the reaction Al(N(CH3)2)2* → Al(N(CH3)2)* + N(CH3)2* on Al-terminated Al3Ti(110) by rev-vdW-DF2 (remark: this method puts whole depositions too far uphill) -> reaction energy relative to isolated adsorbed species, without coadsorbate interactions 0.60 eV
aqueous species FeF3(OH)(H2O)2⁻, distorted octahedral, sextet by ωB97M-V/SMD//B3LYP-D4 with no outer waters -> HOMO level -10.164 eV, lowest virtual orbital energy εL (possibly a diffuse state) 0.099 eV, continuum solvation energy -376.0 kJ mol⁻¹, dipole moment (origin at the center of mass) 12.45 D
hydroxylated monoclinic ZrO2(-111), with 4.5 bridging OH per nm², surface Zr atom (bonded to 6 O, and to 2 O of the adsorbate; 1.1 Å below the adsorbate-free surface's top heavy atom) beside reacted acetylacetone (enol) (split into C5H7O2 (on Zr) and H (on O)), coverage 0.75 per nm² by r2SCAN ΔSCF on r2SCAN+rVV10 geometries (remark: its lab check passed, but had no case like this; its calibration, in a metal, may not carry over; other products may be lower; less sure for a transition metal in a compound) -> Zr 3d5/2 binding energy (referenced to the vacuum level of the adsorbate-free surface, calibrated to one measured line) 186.56 eV
a-Al2O3 with an OH site density of 7.2 sites/nm², tetraisopropoxohafnium adsorbed, 2.22 nm² cell by HSE06-D3(BJ)//r2SCAN+rVV10 (remark: not checked against measurements; includes a surface proton's move; one patch of a glass that a learned potential made; the slab has a lower form) -> energy of molecular adsorption, with negative values meaning bound -2.76 eV
Al3Zr (Pm-3m), 0.2 at.% excess Zr by r2SCAN + transition-state theory with r2SCAN vibrations (remark: this method missed its lab check on diffusion in compounds; a lower path may exist) -> activation energy for net-transport (not tracer) diffusion of Al at 300 °C 1.40 eV, log10 of the mass-transport (non-tracer) diffusion coefficient of Al in cm²/s at 100 °C -21.9, log10 of the mass-transport (non-tracer) diffusion coefficient of Al in cm²/s at 300 °C -15.3, log10 of the mass-transport (non-tracer) diffusion coefficient of Al in cm²/s at 400 °C -13.4, pre-exponential factor of the net-transport (not tracer) diffusion coefficient of Al 0.001 cm²/s, activation volume for net-transport (non-tracer) diffusion of Al 0.81 atomic volumes
c-silicon, B at a substitutional site adjacent to an interstitial F atom, charge 0, atom: Si with 1 F at 1.77 Å, 1 B at 2.01 Å and 2 Si at 2.37 Å, 1.8 Å from the defect by PBEsol ΔSCF on r2SCAN geometries (remark: such values missed their lab check; one k-point can split like atoms by about 0.3 eV; the frozen core may make Si's shifts 10 to 20% too large) -> Si 2p BE shift vs. pristine crystal 1.09 eV
rutile TiO2 with 2 Sc_Ti and 1 V_O per 8-f.u. cell, lowest arrangement found, (110) film clamped to the lattice of RuO2, space group Imm2, the ideal rutile cell's axes a ≤ b, single domain at 0 K and fixed strain by GGA-PBEsol (remark: the same calculation in r2SCAN+rVV10 missed its lab check; for one orientation of the dopants; undoped rutile TiO2 comes out much too soft) -> average total (electronic + ionic) dielectric constant 33.4, out-of-plane ε(0) 18.4, static dielectric constant ε0 in the a direction 27.1, static dielectric tensor component εbb 27.1, static dielectric constant along c 46.1
Sc substituting for Al at the Σ5 (210)[001] symmetric tilt grain boundary in L1_2-Al3Sc, substituting for Al 2.9 Å from the boundary plane, one antisite atom per 1.12 nm² by r²SCAN (remark: not checked against measurements) -> E_seg relative to a substitutional site in bulk Al3Sc (negative if bound) -0.58 eV
COOH adsorbed on Mo(110) with an F precoverage of 7.1 nm⁻², 1.12 nm² cell by RPBE//rev-vdW-DF2 (remark: the same calculation in rev-vdW-DF2 missed its lab check on clean surfaces) -> E_form (ref. H2O(g), CH4(g), H2(g)) 1.99 eV, shift in adsorption energy vs. the clean surface (positive if weaker) 0.45 eV
gas-phase reaction SiCl3OCH3 → SiCl3OCH2 + H by optB88-vdW//PBE0-D3(BJ) (remark: not checked against measurements) -> ΔrH(298 K) 404.1 kJ mol⁻¹
wz-GaN:Mg,Zr with 4.17% Mg and 4.17% Zr as percentages of all cation sites, stress-free, one quasi-random Ga44Mg2Zr2N48 cell by r²SCAN (remark: not checked against measurements) -> clamped static relative permittivity perpendicular to the c axis 9.87, static relative permittivity εr along c at constant strain 11.21
gaseous CCl2Br2, name: dibromodichloromethane by ωB97M-V//ωB97X-D3(BJ) (remark: not checked against measurements; the ion is at best metastable) -> ionization energy (adiabatic, cation rearranged) 10.17 eV
cubic ruthenium monosilicide (RuSi) (Pm-3m, No. 221), unsupported (110) film with a thickness of 0.41 nm, made, 2 atomic layers, 300 K, current along [001] by r²SCAN (remark: not checked against measurements) -> G_ball/W (ΔEF = -0.2 eV) 5.17 G₀/nm, G_ball/W (ΔEF = -0.1 eV) 5.03 G₀/nm, G_ball/W (ΔEF = +0.1 eV) 5.14 G₀/nm, G_ball/W (ΔEF = +0.2 eV) 5.05 G₀/nm
the gas-phase dissociative electron attachment e⁻ + Ru(EtCp)Me → RuMe⁻ + EtCp by PBE0-D3(BJ)//ωB97X-D3(BJ) (remark: not checked against measurements) -> thermodynamic energy threshold E_thr at 0 K 3.10 eV
the gas-phase reaction PH2F → PH + HF by ωB97M-V//PBE0-D3(BJ) (remark: not checked against measurements; the program warned about an electronic state; the products need a change of spin) -> enthalpy of activation, ΔH‡, at T = 298 K for one step 305.8 kJ mol⁻¹, one-step free-energy barrier, ΔG‡, at T = 298 K and p = 1 bar 302 kJ mol⁻¹, one-step free-energy barrier, ΔG‡, at T = 500 K and p = 1 bar 300 kJ mol⁻¹, one-step free-energy barrier, ΔG‡, at T = 700 K and p = 1 bar 297 kJ mol⁻¹
excess Ru atom in non-crystalline Ta50Si20N30, relaxed from the largest voids, mean over sites by r²SCAN (remark: not checked against measurements; a learned potential made the glass) -> solution energy referenced to bulk Ru -0.18 eV
zinc blende GeSi, interstitial O atom by r2SCAN with HSE06 band edges (remark: a further charge may be stable; a lower state may be missing) -> only stable charge state 0.00 e
TiO2 in the rutile structure with Zr occupying 5 of the Ti sites in 8 formula units, one quasi-random cell, stress-free, space group Imm2, the ideal rutile cell's axes a ≤ b, single domain at 0 K and fixed strain by r2SCAN+rVV10 with PBEsol's Born charges and ε∞ (remark: this method missed its lab check; the cell is polar, so this may be a frozen ferroelectric's response; undoped rutile TiO2 comes out much too soft) -> average total (electronic + ionic) dielectric constant 47.9, static dielectric constant ε0 in the a direction 44.2, static dielectric tensor component εbb 44.2, static dielectric constant along c 55.4
a free-standing (001) film of 4 cation layers cut from polar orthorhombic (Pca21) HfO2, polar axis c, with 2 H2O taken up on each face and 1 × (H⁺ taken off on the positive face and H⁺ added on the negative face) per 26 Å² cell by r2SCAN+rVV10 (remark: not checked against measurements) -> average Bader charge per cation in cation layer 1 from the P+ surface 2.66 e, average Bader charge per cation in cation layer 2 from the P+ surface 2.66 e, average Bader charge per cation in cation layer 3 from the P+ surface 2.66 e, average Bader charge per cation in cation layer 4 from the P+ surface 2.67 e
Ir(111) with a quarter monolayer of O adsorbed at fcc hollows in a (2×2) pattern, surface O atom (bonded to Ir, and to C of the adsorbate; 0.8 Å above the adsorbate-free surface's top heavy atom) beside reacted CF2 (split into CF (on Ir and O) and F (on Ir)), coverage 0.98 per nm² by RPBE ΔSCF on r2SCAN+rVV10 geometries (remark: its lab check passed, but had no case like this; other products may be lower) -> O 1s binding energy (referenced to the Fermi level, calibrated to one measured line) 531.03 eV
wurtzite CoO(0001) with 5.7 bridging OH per nm² (a model of cobalt's native oxide), reaction OH* + BuSH → SBu* + H2O (BuSH = butanethiol), 1.40 nm² cell, gas at 10 Pa by transition-state theory on r2SCAN+rVV10 (remark: not checked against measurements) -> Ea,des of the gaseous product at 250 °C (Arrhenius) 0.73 eV, log10 A (s⁻¹) for desorption of the gaseous product at 250 °C 16.1, log10[k_des(product) (s⁻¹)] at 250 °C 9.0
gas-phase electron-impact dissociative ionization e + WF4(OH) → WF4⁺ + OH + 2e by B2GP-PLYP-D3(BJ)//ωB97X-D3(BJ) (remark: not checked against measurements) -> thermodynamic energy threshold E_thr at 0 K 12.97 eV
V_O defect in amorphous Ga-Zn oxide, Ga/Zn = 5/1, mean over sites by HSE06 (relaxed in HSE06) (remark: a learned potential made the glass; probably too shallow; leaves out levels buried in the valence band, so may be too shallow) -> EKS − E_CBM for the filled defect level, q = 0 -2.43 eV
HfO2 (polar orthorhombic, Pca2_1) co-doped with Y on 12.5% and Si on 6.25% of cation sites, with charge-compensating vacancies on 3.12% of the O sublattice, stress-free, one quasi-random Hf26Y4Si2O62 cell, uniform polarization reversal with oxygen crossing the cation planes, through Pbcm by r2SCAN+rVV10 (remark: this method missed its lab check; the polar phase is strongly distorted; real films switch at far lower fields) -> intrinsic coercive field for forward switching, from the steepest slope of the energy path 19.3 MV/cm, homogeneous-switching coercive field from the path's steepest slope, backward 30.6 MV/cm